Lu on Hf's site next to Ti on Hf's site in monoclinic HfO2 (P21/c) (charge +2, spin 3/2, about C1 symmetry, nucleus: O with 3 Hf at 2.03 to 2.19 Å, 4.03 Å from the atom with the most spin) was studied in r2SCAN on HSE06 geometries, where its quadrupolar coupling constant χ of oxygen-17 equals -1.61 MHz and its Voronoi atomic spin population ρ equals 0.111 electrons.